Simulation summary

formula  symmetry  case  method  strain normal to the (0001) plane [%]
trigonal NbWS3Se  P3m1  -1.5% biaxial strain in the (0001) plane  rev-vdW-DF2  0.450
WMoRu6  P-6m2  +1% biaxial strain in the (0001) plane  DFT-PBEsol  -0.627
TiNbAlC  P-6m2  +0.5% biaxial strain in the (0001) plane  DFT-PBEsol  -0.337
trigonal Ti3Ta3Ru4Cu2  P-3m1  -2.4% biaxial strain in the (0001) plane  DFT-r2SCAN  2.383
SnSiO4  P63  -2% biaxial strain in the (0001) plane  DFT-PBE  0.775
rhombohedral Ti4CN3  R-3m  +1.5% biaxial strain in the (0001) plane  DFT-PBEsol  -0.936
rhombohedral NaAgClBr  R3m  -0.75% biaxial strain in the (0001) plane  DFT-PBEsol  0.973
hexagonal Ru6Ge2Si  P-6  -1% biaxial strain in the (0001) plane  DFT-PBEsol  0.924
hexagonal W4MoN5  P-6m2  +2% biaxial strain in the (0001) plane  DFT-PBEsol  -1.312
Y2ScAlO6  P-6m2  +0.5% biaxial strain in the (0001) plane  DFT-PBEsol  -0.504
trigonal Mo3TaS6Se2  P3m1  -4.5% biaxial strain in the (0001) plane  PBE+D3(BJ)  1.556
hexagonal Ti3B2Si  P6_3/mmc  +1.6% biaxial strain in the (0001) plane  DFT-PBE  -1.468
rhombohedral LaLuAl2O6  R32  +2.4% biaxial strain in the (0001) plane  DFT-r2SCAN  -1.083
rhombohedral GeSb2Se2Te2  R3m  -0.8% biaxial strain in the (0001) plane  rev-vdW-DF2  0.912
2H-aluminum monophosphide  -  +1% biaxial strain in the (0001) plane  DFT-PBEsol  -0.521
trigonal TaMoSSe3  P3m1  +1% biaxial strain in the (0001) plane  PBE+D3(BJ)  -0.307
rhombohedral AlCu  R-3m  -1% biaxial strain in the (0001) plane  DFT-PBEsol  0.466
Ni6As2P  P-6  +1.5% biaxial strain in the (0001) plane  DFT-PBEsol  -2.029
trigonal In2NAs  P3m1  +1% biaxial strain in the (0001) plane  DFT-PBEsol  -0.689
H4NF phase I  -  +0.5% biaxial strain in the (0001) plane  DFT (LDA)  -0.686
hexagonal nickel monotelluride  -  -0.5% biaxial strain in the (0001) plane  DFT-PBEsol  0.476
hexagonal AlB2N3  P6_3mc  +0.5% biaxial strain in the (0001) plane  DFT (LDA)  -0.123
TiMn2  P63/mmc  -1.5% biaxial strain in the (0001) plane  DFT-r2SCAN  1.536
rhombohedral Ge9Si  R3m  -1.2% biaxial strain in the (0001) plane  DFT (LDA)  0.475